| crystal | space group | case | functional | remark | result | experiment |
|---|---|---|---|---|---|---|
| SnSe(110) surface | No. 139 | thickness t = 6.0 Å | DFT (PBEsol) | - | surface energy 0.19 J/m2 | - |
| ScZnIn2(001) surface | No. 63 | thickness t = 7.4 Å | DFT (PBEsol) | - | surface energy 0.89 J/m2 | - |
| Hf3ZnGa3 | C2/m | Ge substituting for Ga (next to 1 Ga, 5 Hf and 3 Zn), 1 in 18 | DFT (PBEsol) | - | density of states within about 0.4 eV of the Fermi level 0.487 states/eV per atom | - |
| δ-WN | No. 187 | W-site La (LaW), site fraction 1/18 | vdW-DF2 | doubtful: it includes the strain energy of another functional's geometry | substitution energy -3.32 eV | - |
| CdZnGeO4 | Cm | - | r2SCAN meta-GGA | - | lattice constant a 17.03 Å; lattice constant b 3.205 Å; lattice constant c 6.077 Å; β of the conventional cell 98.28 ° | - |
| SrPd2Si2 | I4/mmm | - | AM05 | - | density of states within about 0.2 eV of the Fermi level 0.569 states/eV per atom | - |
| thortveitite-type Ca2As2O7 | - | As-site P (PAs), site fraction 1/6 | HSE06 hybrid DFT | doubtful: two programs disagree under PBEsol | substitution energy -3.84 eV | - |
| ZnBr2 | No. 137 | Zn-site Bi (BiZn), site fraction 1/8 | r2SCAN+D4 | - | net spin moment of the cell 1 μB; largest spin moment on one atom 0.430 μB | - |
| Zr4Zn2O | No. 2 | - | DFT (PBEsol) | - | volume 17.1 Å³/atom | - |
| ZrPtNi4 | No. 216 | neutral interstitial N atom (N_i), supercell of 24 atoms | HSE06 hybrid DFT | - | density of states within about 0.4 eV of the Fermi level 0.497 states/eV per atom | - |
| hexagonal LaBr3 | - | - | r2SCAN meta-GGA | - | lattice constant a 8.072 Å; lattice constant c 4.513 Å | a = 7.971, c = 4.522 Å |
| LaSc2NO2 | No. 164 | neutral interstitial C atom (C_i), 54-atom simulation cell, with respect to the elemental phases | DFT (PBEsol) | - | formation energy 4.09 eV | - |
| Ga5Al3N8 | No. 160 | N-site O (ON) (site 3 of 8), x_O = 12.5% | HSE06 hybrid DFT | - | calculated widest gap near the Fermi level 1.157 eV; calculated gap between filled and empty levels 0.000 eV | - |
| YZr3Al8 | No. 160 | neutral Zr-site vacancy (VZr) (next to 12 Al, 3 Y and 1 Zr), 36-atom simulation cell, with respect to the elemental phases | DFT (PBEsol) | - | formation energy 2.00 eV | - |
| In2Al | No. 15 | - | HISS | - | density of states within about 0.2 eV of the Fermi level 0.374 states/eV per atom | - |
| NbPd4 | I4/m | (100) surface, 9.4 Å film | DFT (PBEsol) | - | work function 4.55 eV | - |
| Nb4GaGe | No. 124 | - | r2SCAN meta-GGA | - | formation energy -0.39 eV/atom | - |
| U2O2Te(101) surface | No. 139 | thickness t = 11.1 Å | r2SCAN meta-GGA | doubtful: it includes the strain energy of another functional's geometry | surface energy 0.88 J/m2 | - |
| Pt4Au | - | (101) film, about 10 Å thick ({531} on the underlying cubic axes), with Ni for the outermost Pt | HSE06 hybrid DFT | doubtful | work function 4.70 eV | - |
| Hf2NbCN2(110) surface | No. 107 | thickness t = 6.7 Å | DFT (PBEsol) | - | calculated band gap 0.00 eV | - |
| Li6UO6(10-11) surface | No. 166 | thickness t = 10.3 Å | HSE06 hybrid DFT | - | electron affinity 1.57 eV | - |
| In2Al5As7 | No. 8 | Al-site Sn (SnAl) (site 2 of 5), site fraction 1/15 | HSE06 hybrid DFT | doubtful: it includes the strain energy of another functional's geometry | substitution energy 2.21 eV | - |
| Sn4S6SeTe | No. 8 | neutral S-site vacancy (VS) (site 4 of 4), 24-atom simulation cell, with respect to the elemental phases | MS-B86bl | doubtful: it includes the strain energy of another functional's geometry | formation energy 1.20 eV | - |
| Nb6Mo5Cu(001) surface | No. 71 | thickness t = 6.7 Å | BEEF-vdW | - | calculated band gap 0.00 eV | - |
| Li4SeO5 | C2/c | (001) surface, 11.6 Å film | DFT-LDA | doubtful: it includes the strain energy of another functional's geometry | surface energy 0.91 J/m2 | - |
| In6GaAlN8 | No. 6 | neutral interstitial N (N_i), supercell of 32 atoms | vdW-DF2 | - | calculated gap between filled and empty levels 0.000 eV | - |
| Ga3Al2N2P3 | No. 119 | - | HSE06 hybrid DFT | - | lattice constant a 3.589 Å; lattice constant c 24.95 Å | - |
| RhCo3Sb12 | R-3 | neutral Co-on-Sb antisite (next to 2 Co), 32-atom cell, from the pure elements | DFT (PBEsol) | - | formation energy 3.21 eV | - |
| Fr2PdF4 | No. 123 | Pd-site Cu (CuPd), site fraction 1/4 | r2SCAN+D3(BJ)-ATM | - | net spin moment of the cell 1 μB; largest spin moment on one atom 0.739 μB | - |
| UIr3B2 | No. 191 | Ir-site Rh (RhIr), site fraction 1/18 | v2-sregTM | - | density of states within about 0.4 eV of the Fermi level 0.787 states/eV per atom; spin polarisation near the Fermi level 52.92 %; net spin moment of the cell 12.37 μB; largest spin moment on one atom 2.140 μB | - |
| BaZnTe2O7 | No. 40 | - | HISS | - | calculated widest gap near the Fermi level 4.787 eV; calculated gap between filled and empty levels 4.787 eV | - |
| ZrNb3C3 | No. 160 | - | r2SCAN+SOC | - | calculated band gap 0.00 eV | - |